Simulation summary

* bare NiSi(010), in the setting Pnma, whose b is the shortest axis, surface Ni atom (bonded to 4 Si, and to 2 C of the adsorbate; 0.1 Å above the adsorbate-free surface's top heavy atom) beside intact adsorbed Ru(EtCp)2, coverage 0.44 per nm²: r2SCAN ΔSCF on r2SCAN+rVV10 geometries (remark: its lab check passed, but had no case like this; the thin slab distorts; the surface is metastable, as it has a lower form; partly dissociated, with a bond stretched by over 18%) Ni 2p3/2 binding energy shift relative to the substrate peak -0.76 eV, Ni 2p3/2 XPS shift due to initial-state effects, measured from the substrate's own peak -0.75 eV, core-hole screening contribution to the Ni 2p3/2 BE shift relative to the substrate signal -0.01 eV